Computed values

VBiO3 in Pm-3m, on the lattice of AlBiO3 / SCAN+rVV10 / DOS within ~0.2 eV of EF: 0.630 states/eV per atom / spin polarization around the Fermi energy: 72.67 % / largest local magnetic moment (spin contribution): 1.533 Bohr magnetons